Calculated properties

## Pb3Be3S2Se4 [Cm], +0.75% uniaxial strain along [010]
HSE06 results
computed VBM–CBM gap: 1.63 eV

## Rb3KCd2Pb2 [Pm]
HSE06 results
computed VBM–CBM gap: 0.43 eV

## La6Al2O [Fm-3m]
HSE06 results
computed VBM–CBM gap: 0.00 eV

## Ba3ZrTi2O9 [Pmm2], at 3 GPa
HSE06 results
computed VBM–CBM gap: 3.61 eV

## ZnBa2AsSb [Cmc2_1, No. 36], cell parameters taken from Sr2ZnAsSb
HSE06 results
computed VBM–CBM gap: 0.54 eV

## Bi3AgAs2Te2 [P-4m2, No. 115]
HSE06 results
computed VBM–CBM gap: 0.00 eV

## C5H8F4N2O [C2/c, No. 15]
HSE06+D3(BJ) results
computed VBM–CBM gap: 6.41 eV

## Zn3Mg3S5Se [P1, No. 1]
WC results
computed VBM–CBM gap: 2.66 eV

## p-chloranil (C6Cl4O2), under biaxial strain of +4.5% in the (001) plane
HSE06+D3 results
computed VBM–CBM gap: 2.64 eV

## Au2HgSiSeTe3 [P1]
HSE06 results
computed VBM–CBM gap: 0.68 eV

## SnCdTlKTe4 [I222, No. 23]
HSE06 results
computed VBM–CBM gap: 1.72 eV

## CH4P2S [P2_12_12, No. 18], under an applied pressure of 0.5 GPa
HSE06+D3 results
computed VBM–CBM gap: 2.07 eV

## FeSi4O4 [Cmmm, No. 65]
r2SCAN+rVV10 results
computed VBM–CBM gap: 0.00 eV

## SnCdSi2O6 [R-3, No. 148]
r2SCAN+rVV10 results
computed VBM–CBM gap: 1.58 eV

## SnSr2S3 [C2/c, No. 15]
PBEsol+D3 results
computed VBM–CBM gap: 1.98 eV

## K4Cu2PSb [Amm2]
WC results
computed VBM–CBM gap: 1.08 eV